When Ta2Mo2C3 (space group Cm) is calculated with DFT-PBE, the electronic density of states near the Fermi level (within about 0.4 eV) is 0.490 states/eV per atom.
We ran DFT-PBE on bct elemental tin(1 0 0) (space group #139) (6.0 Å film) and found that its electronic density of states near the Fermi level (within about 0.4 eV) is 0.482 states/eV per atom.
We ran vdW-DF2 on O on the N site (ON) (site 4 of 6) in ordered Hf$_{0.5}$Ti$_{0.5}$N (space group #156) (16.7% O) and found that its electronic density of states near the Fermi level (within about 0.4 eV) is 0.392 states/eV per atom.
When Ca3Au3PSb2 (space group P-6) is calculated with AM05, the electronic density of states near the Fermi level (within about 0.4 eV) is 0.139 states/eV per atom.
We ran DFT-r2SCAN on IrPtNi2Si4 (space group Pm) and found that its electronic density of states near the Fermi level (within about 0.4 eV) is 0.250 states/eV per atom.
When IrPtSi$_2$(1 0 0) (space group #31) (3.5 Å film) is calculated with DFT-PBEsol, the electronic density of states near the Fermi level (within about 0.4 eV) is 0.605 states/eV per atom.
When In on the Nb site (InNb) (site 1 of 4) in NbSSe (space group #156) (25% In) is calculated with DFT-PBEsol (remark: doubtful: the average over energy may be far from the value at the Fermi level itself, and can even change the other way), the electronic density of states near the Fermi level (within about 0.4 eV) is 0.667 states/eV per atom.
We ran DFT-PBE on Zn on the Al site (ZnAl) in θ-Al$_2$Cu (1 in 16) and found that its electronic density of states near the Fermi level (within about 0.4 eV) is 0.359 states/eV per atom.